Simulation summary

Compound	Symmetry	Case	Theory	Remark	Result
rutile TiO2 with 1 Ge for Ti in 8 formula units	-	(101) film clamped to the lattice of SnO2, space group P1, the ideal rutile cell's axes	PBEsol on r2SCAN+rVV10 geometries	this method missed its lab check	electronic dielectric constant along a 6.00; ε∞ along b 6.03; optical permittivity ε∞ along c 7.73
wurtzite AlN	#186	Si in an interstitial position, q = +4, defect density 1×10²⁰ cm⁻³, RTA at 300 K, without phonon-carrier scattering	r2SCAN + T-matrix and Boltzmann transport	this method missed its lab check on dopants that give free carriers; the defect's scattering is probably a little low; rough, as an atom is too loosely held to be harmonic	vibrational frequency below which modes carry 50% of the phonon heat flux 3.3 THz; phonon mean free path ℓ at which the normalised accumulated κ is 50% 360 nm
non-crystalline In–Ga–Zn oxide with [In]:[Ga]:[Zn] = 2:3:1	-	H atom (no metal; nearest O at 2.39 and 2.41 Å; H at 0.748 Å) at an O vacancy holding two H (charge +1; as H2; the missing O was bonded to 1 In, 2 Ga and 1 Zn; nearest metals Ga at 2.1 Å, Ga at 2.3 Å, In at 2.4 Å, Zn at 2.8 Å and Ga at 3.4 Å)	r2SCAN	a learned potential made the glass; this form is never the stable one in HSE06	Ns↑ − Ns↓ in the atom's PAW sphere 0.004 electrons
BaHg₂Tl₂	#136	crystal structure from r2SCAN	PBEsol + Boltzmann transport with a constant relaxation time	the same calculation in r2SCAN missed its lab check on Hall coefficients for a constant mean free path; the mean Hall coefficient's sign depends on the scattering that is assumed	ordinary Hall coefficient R0 at 295 K in a weak field parallel to a (negative for electron-like carriers) -2.62 ×10⁻¹⁰ m³/C; ordinary part of the weak-field Hall coefficient at 295 K for H//c (RH < 0 if electron-like) -0.924 ×10⁻¹⁰ m³/C; direction-averaged initial slope dρ_H/dB of the ordinary Hall resistivity at 295 K (negative if electron-like) -2.05 ×10⁻¹⁰ m³/C
elementary step Mo(OH)Cl₄* + H* → MoCl₄* + H₂O* on Mo(321)	-	-	r2SCAN+rVV10//rev-vdW-DF2	this method puts whole depositions too far uphill	reaction energy with each species adsorbed separately 0.97 eV
adsorbed F atom on the bare (110) surface of niobium	-	adsorbate surface density 0.81 × 10¹⁸ m⁻²	vdW-DF2	-	shortest F-Nb bond length between adsorbate and surface 2.30 Å
C	Fd-3m	vacancy of C, net spin 2 μB at charge 0 and 3 μB at charge -1, in a metastable form at charge 0	r2SCAN	this method missed its lab check	acceptor ionization energy (-1/0) 1.67 eV; (-1/0) charge transition level below the CBM 2.69 eV
Mo_4 on the (101) face of α-cristobalite SiO₂, single silanol number 4.9 OH/nm²	-	unreacted on the surface	PBEsol	the same calculation in r2SCAN+rVV10 missed its lab check; may include a change of the surface itself; rests on an intact structure that is metastable against reacting with the surface; the flat form isn't level	energy of the heaped or upright form less the flat-lying form 0.61 eV
monoclinic ZrO₂, space group P21/c, with Sc on 12.5% and Ta on 12.5% of cation sites	-	fully relaxed Zr₂₄Sc₄Ta₄O₆₄ supercell, one special quasi-random structure	HSE06	-	mean static relative permittivity at constant strain 19.7; lowest eigenvalue of the clamped static dielectric tensor 16.4; intermediate principal static dielectric constant at constant strain 20.4; maximum principal value of the clamped static dielectric tensor (constant strain) 22.4
Ga₂O₃ in the amorphous state	-	O atom (bonded to 3 Ga at 1.85 to 1.99 Å), quenched, defect-free, sample ID 4	r2SCAN	such values missed their lab check; a learned potential made the glass	C_Q (e²qQ/h) of ¹⁷O 5.51 MHz; electric field gradient asymmetry parameter 0.20
InCl3 adsorbed on bare Rh(111)	-	coverage 1.01 per nm², reacted: split into InCl (on Rh) and 2 × Cl (on Rh), 2 In-Cl bonds opened	rev-vdW-DF2	the same calculation in r2SCAN+rVV10 missed its lab check; counts from the monomer, though the vapour can be largely dimers; other products may be lower	energy of reactive adsorption from the gas phase, negative for exothermic adsorption -3.73 eV
gas-phase dissociative electron attachment e⁻ + ScCl2(NEtMe) → ScCl2⁻ + NEtMe	-	-	r2SCAN-D4//ωB97X-D3(BJ)	not checked against measurements	thermodynamic threshold energy at 0 K 2.34 eV